Computed values

## KTaSe2 (P63/mmc)
LDA results
bulk modulus: 73 GPa

## Cu$_4$FeV (Cmmm)
r2SCAN results
remark: doubtful
volume: 12.0 Å³ per atom

## Ir$_6$UGe$_6$ (P6/mmm)
PBEsol results
remark: not the ground state
formation energy: -0.24 eV per atom

## Al$_2$CdB$_6$ (P6/mmm)
AM05 results
density of states within about 0.2 eV of the Fermi level: 0.106 states/eV per atom

## RuNiSmGe$_2$ (I$\bar{4}$m2)
MACE-MPA-0 (machine-learned potential) results
lowest optical phonon at the zone centre (negative if imaginary): 84.43 cm⁻¹

## KHoSe$_2$ (R$\bar{3}$m), constrained to the HoTlSe$_2$ lattice
AM05+U results
remark: doubtful: the run may have ended in a false, metastable or unconverged electronic or spin state
net magnetic moment: 0.97 μB per atom

## CO$_2$ (Pnma), pressure: 2 GPa
HSE06+D3 results
lowest optical phonon at the zone centre (negative if imaginary): 53.92 cm⁻¹

## ordered Ta$_{0.5}$Nb$_{0.5}$NiSi (Pmn2$_1$)
r2SCAN results
volume: 13.3 Å³ per atom

## Cu$_3$Pt$_4$Co (I4/mmm)
r2SCAN results
net magnetic moment: 0.00 μB per atom

## ScMgNO (Pbcm), pressure: 1.5 GPa
r2SCAN results
remark: doubtful
hole mass (harmonic mean over directions): 0.511 m_e

## Ga$_3$Hf$_5$ (P6$_3$/mcm), biaxially strained by +0.8% in the (0001) plane
r2SCAN results
density of states within about 0.4 eV of the Fermi level: 0.669 states/eV per atom
energy relative to the unstrained cell: 2.285 meV/atom
mean in-plane stress, positive in tension: 2.361 GPa

## C9H8BrNS (P-1)
rVV10 results
remark: doubtful
hole mass (harmonic mean over directions): 2.823 m_e

## RbScSSe (R3m)
PBEsol results
mean electron effective mass: 0.61 electron masses

## Na3TeF (Pm-3m), +1.5% biaxial strain in the (001) plane
LDA results
volume: 19.6 Å³ per atom

## NiGe$_2$ (I4/mmm)
PBEsol results
formation energy: 0.09 eV per atom

## ordered Hf$_{0.5}$Zr$_{0.5}$S$_{1.25}$Se$_{0.75}$ (Pm)
r2SCAN+D3(BJ) results
formation energy: -1.76 eV per atom